Calculations on the (-1 1 1) facet of K$_{4}$UO$_{5}$ (No. 2) with r2SCAN meta-GGA yield an ionization energy of 3.60 eV. With r2SCAN meta-GGA, we obtain for LiIn$_{2}$I$_{3}$ (No. 62) an energy of formation of -0.79 eV/atom. Calculations on Nb$_{3}$Be$_{3}$C (No. 227) with r2SCAN meta-GGA yield a volume of 12.7 Å³/atom. Calculations on skutterudite Sn$_{3}$Ir$_{2}$Te$_{3}$ (No. 148) with r2SCAN+rVV10 yield a density of 9.08 g/cm³, an energy above competing phases of -74 meV/atom and a cohesive energy of 4.59 eV/atom. Calculations on BiTa$_{7}$O$_{19}$ (No. 188) with r2SCAN meta-GGA yield an energy of a vacancy of O in a face of 4.10 eV. With r2SCAN meta-GGA, we obtain for the (0 1 1) facet of SrCd$_{2}$ (No. 74) an adsorption energy of whole H2 in r2SCAN of -0.06 eV. With r2SCAN meta-GGA, we obtain for MnPd8Te2 (C2/m) a largest atomic moment of 4.25 μB, a magnetisation of 0.00 T, a size of the spin polarisation at Fermi level of 0.00 % and a lead of parallel spins over the best other order of -25 meV per magnetic atom. Calculations on β-CsBiS$_{2}$ with r2SCAN+rVV10 yield a shear modulus of 10 GPa and a Young's modulus of 27 GPa. Calculations on CdGa$_{4}$As$_{4}$S (No. 160) with G0W0@r2SCAN yield a theoretical band gap by G0W0 of 1.20 eV. Calculations on Ni$_{3}$Pt$_{4}$Zn (No. 139) with r2SCAN meta-GGA yield a theoretical band gap of 0.00 eV. Calculations on CaLaN4 (P4/mmm) with r2SCAN meta-GGA yield a theoretical band gap of 0.00 eV. Calculations on CrNi6Sn (P4/mmm) with r2SCAN meta-GGA yield a density of 9.25 g/cm³, an energy above competing phases of 30 meV/atom, a cohesive energy of 4.37 eV/atom and a states at Fermi level of 0.80 per eV per atom.